DFT results

formula, space group, functional, reflectivity for light of wavelength 450 nm [%], reflectivity for light of wavelength 550 nm [%], reflectivity for light of wavelength 633 nm [%], reflectivity for light of wavelength 650 nm [%]
tetragonal TiPt6Sb, P4/mmm, r²SCAN, 61, 59, 58, 58
tetragonal YMg6Ag2, P4/mmm, r²SCAN, 83, 80, 77, 76
hexagonal HfCuGe, P63/mmc, r²SCAN, 47, 51, 57, 58
NiRh5Ga6, C2/m, r²SCAN, 47, 45, 47, 48
rhombohedral PtAg6Au8, R-3, r²SCAN, 49, 62, 69, 70
monoclinic Mg2CuGa, P21/m, r²SCAN, 72, 68, 69, 69
trigonal EuMn2O8, P-3m1, r²SCAN+rVV10, 32, 27, 22, 21
HfCuGe2, P4/nmm, r²SCAN, 48, 56, 53, 53